Formula  Symmetry  Case  Functional  Remark  Result
iridium monosilicide  Pnma, No. 62  substrate-free layer, 1.26 nm thick, parallel to the (001) plane, slab of 16 atomic planes cleaved to leave Si 0.89 Å above the underlying Ir plane on each face, conduction along [010] at 300 K  PBEsol + non-self-consistent spin-orbit coupling on rescaled r2SCAN geometries  not checked against measurements  Sharvin conductance per unit width with EF shifted by -0.2 eV 9.12 G₀/nm; Sharvin conductance per unit width with EF shifted by -0.1 eV 9.81 G₀/nm; Sharvin conductance per unit width with EF shifted by +0.1 eV 11.7 G₀/nm; Sharvin conductance per unit width with EF shifted by +0.2 eV 11.5 G₀/nm
niobium arsenide  I41md, No. 109  substrate-free layer, 0.69 nm thick, parallel to the (100) plane, 4-atomic-layer slab, ordered F adsorption on the top side at a coverage of 2.4 × 10¹⁴ atoms/cm², conduction along [010] at 300 K  PBEsol + non-self-consistent spin-orbit coupling on rescaled r2SCAN geometries  not checked against measurements; a slightly lower magnetic state may exist  width-normalized ballistic conductance 3.12 G₀/nm; specific ballistic conductance Gb/A 0.351 ×10¹⁵ S/m²; ballistic G/A as a fraction of the bulk value 7.56; conductivity relative to bulk at the same constant relaxation time 3.81